Calculations on a neutral Zr antisite on the Pt site (site 1 of 4) in Zr$_{2}$MnPt$_{9}$ (P4/mmm, tetragonal) (24 atoms/cell) with r²SCAN yield an average displacement of first-nearest-neighbor atoms away from the defect site of 0.002 Å and a displacement d$_{max}$ of the most displaced host atom of 0.058 Å.

With SG4, we obtain for a neutral In-on-Au antisite in AuCuIn2Sn4 (P3m1) (32-atom cell) (remark: doubtful: the cell, or its vacuum, may be too small for this result) a density of states N(E) averaged over approximately E$_{F}$ ± 0.4 eV of 0.433 states/eV per atom.

Calculations on Pb substituting for In (14-fold site) in ZrTiPd2Cu2In2 (P-4m2) (1 in 8) with OFR2 yield a density of states N(E) averaged over approximately E$_{F}$ ± 0.4 eV of 0.422 states/eV per atom.

Calculations on a nanosheet of Ge$_{4}$SSe$_{3}$ (P2$_{1}$/m, monoclinic) (2 monolayers) with rVV10 yield an electron affinity of 3.71 eV.

Calculations on a neutral Bi antisite on the P site in Ba$_{4}$PBiO (I4mm, tetragonal) (35-atom cell, chemical potentials of the pure elements) with r²SCAN yield a ΔE$_{f}$ of 0.03 eV.

Calculations on a neutral Cu interstitial in LiBH4 (Ama2) (48-atom cell, from the pure elements) with HSE06 (remark: doubtful: it includes the strain energy of another functional's geometry) yield a ΔE$_{f}$ of 2.77 eV.

With r²SCAN, we obtain for TiV6Mn2 (C2/m) a cell volume per atom of 12.8 Å^3/atom.

With HSE06, we obtain for the (100) surface of UBiTe (P4/nmm) (6.5 Å film) a total magnetic moment per atom of 0.85 Bohr magnetons per atom.

Calculations on a (10$\bar{1}$0) thin film of Mg$_{2}$Co$_{3}$Ga (around 8 Å in thickness, indices relative to the ordered structure's axes, outermost Co exchanged for Cu) with GGA-PBEsol yield a WF of 3.96 eV.

With r2SCAN+SOC, we obtain for Bi incorporated on the Ta sublattice in Ta$_{2}$Nb$_{2}$MoP$_{5}$ (P$\bar{6}$m2, hexagonal) (1 of 6 replaced) a density of states N(E) averaged over approximately E$_{F}$ ± 0.4 eV of 0.345 states/eV per atom.

With r²SCAN, we obtain for a (001)-oriented surface of TiNiSi-type LaPdSn (11.9-Å-thick slab) a calculated E$_{g}$ of 0.00 eV.

Calculations on ZrRu (Cmcm, orthorhombic) with rVV10 (remark: doubtful: it includes the strain energy of another functional's geometry) yield an E$_{form}$ of -0.51 eV/atom. When ZrRu (Pm-3m) is measured, the formation enthalpy is -0.79 eV/atom (calorimetry).

With LDA, we obtain for Cs$_{2}$TlMnCl$_{6}$ (Fm$\bar{3}$m, cubic) a density of states N(E) averaged over approximately E$_{F}$ ± 0.2 eV of 0.232 states/eV per atom, a DOS spin polarization near E$_{F}$ of 100 % and a max. atomic spin moment m$_{s}$ of 3.872 μB.

Calculations on Bi incorporated on the Fe sublattice (site 1 of 3) in FeGa (R$\bar{3}$m, rhombohedral) (1 of 13 replaced) with r²SCAN yield a cell length a of 13.05 Å, a unit cell dimension c of 7.617 Å, an avg. dopant–NN distance (12 neighbors) of 2.794 Å and a relative change in volume per atom of 8.372 %.

Calculations on Sr$_{4}$ZnHg$_{3}$O$_{8}$ (R$\bar{3}$m, rhombohedral) with r²SCAN yield a harmonic average of the effective mass of holes over crystal directions of 1.308 m_0 and an enthalpy of mixing ΔH$_{mix}$ from the R$\bar{3}$m end members SrZnO$_{2}$ and SrHgO$_{2}$ of 6.715 meV/atom.

With HSE06, we obtain for a neutral Ta vacancy in TaCu$_{3}$Zn$_{2}$ (P4/mmm, tetragonal) (24 atoms/cell) a density of states N(E) averaged over approximately E$_{F}$ ± 0.4 eV of 0.358 states/eV per atom.

Calculations on Al substituting for B (next to 2 N) in B5N2P2As (I-4m2) (1 in 25) with GFN1-xTB (tight binding) yield a calculated widest DOS gap near the Fermi level E$_{F}$ of 1.599 eV and a calculated energy gap between occupied and unoccupied states of 1.599 eV.

Calculations on a (101)-oriented surface of MgB$_{2}$S$_{4}$ (I4/m, tetragonal) (12.3-Å-thick slab) with HSE06 yield a calculated E$_{g}$ of 3.38 eV.

Calculations on the (001) surface of Ta4NbC4 (I4/m) (6.7 Å film) with HISS+SOC (remark: doubtful) yield a density of states N(E) averaged over approximately E$_{F}$ ± 0.2 eV of 0.264 states/eV per atom.

With r²SCAN, we obtain for Pt$_{2}$NiZn (I4/mmm, tetragonal) a density of states N(E) averaged over approximately E$_{F}$ ± 0.2 eV of 0.663 states/eV per atom, a ⟨v$_{F}$⟩ of 3.680 10⁵ m/s, a DOS spin polarization near E$_{F}$ of -60.88 % and a max. atomic spin moment m$_{s}$ of 1.034 μB.

With revTPSS, we obtain for Mn incorporated on the Mg sublattice (next to 5 Au, 3 In and 6 Mg) in Mg$_{4}$Au$_{3}$In (R$\bar{3}$m, rhombohedral) (dopant: Mn, 25%) a density of states N(E) averaged over approximately E$_{F}$ ± 0.4 eV of 0.361 states/eV per atom, a DOS spin polarization near E$_{F}$ of -17.28 %, a total magnetization of the cell of 3.86 μB and a max. atomic spin moment m$_{s}$ of 3.841 μB.

Calculations on Fe$_{4}$Pt$_{5}$Ni$_{4}$ (I4/m, tetragonal) with r²SCAN yield an E$_{form}$ of -0.21 eV/atom.

Calculations on As incorporated on the Bi sublattice in β-bismuth tetratitanate (1 of 6 replaced) with r²SCAN yield a cell length a of 14.74 Å, a unit-cell edge length b of 3.757 Å, a unit cell dimension c of 10.21 Å, an avg. dopant–NN distance (5 neighbors) of 2.256 Å and a relative change in volume per atom of 0.241 %.

With r2SCAN+D3(BJ), we obtain for Sn substituting for Ca in CaGe2O5 (Pbam) (1 in 4) a substitutional energy of 6.08 eV.

With r2SCAN+SOC, we obtain for a neutral Cu antisite on the Zr site in CaZrCu$_{2}$ (P4/mmm, tetragonal) (32 atoms/cell) a density of states N(E) averaged over approximately E$_{F}$ ± 0.4 eV of 0.736 states/eV per atom.

Calculations on a neutral Li interstitial in Ga3AlN2As2 (Pm) (32-atom cell, from the pure elements) with r2SCAN+D3(BJ)-ATM (remark: doubtful: it includes the strain energy of another functional's geometry) yield a ΔE$_{f}$ of -0.84 eV.

With SG4, we obtain for Al substituting for Ga in Mg2AgGaTe4 (I-42m) (1 in 4) a substitutional energy of -0.27 eV.

Calculations on Sc$_{4}$Ta$_{2}$BC$_{3}$ (P1, triclinic) with PET-OMat-S (machine-learned potential) yield a cell volume per atom of 15.1 Å^3/atom.

Calculations on a (001)-oriented surface of ScVSb (Pnma, orthorhombic) (12.6-Å-thick slab) with r²SCAN yield a surface energy γ of 1.64 J m⁻².

With r²SCAN, we obtain for CoNi$_{3}$Cu$_{2}$ (Pmn2$_{1}$, orthorhombic) a cell volume per atom of 10.9 Å^3/atom.

Calculations on Ga$_{3}$NPSb (Imm2, orthorhombic) with r²SCAN yield an E$_{form}$ of -0.10 eV/atom.

With r²SCAN, we obtain for a (110)-oriented surface of VAgAl$_{2}$ (P4/mmm, tetragonal) (5.8-Å-thick slab) (remark: doubtful) a total magnetic moment per atom of 0.21 Bohr magnetons per atom.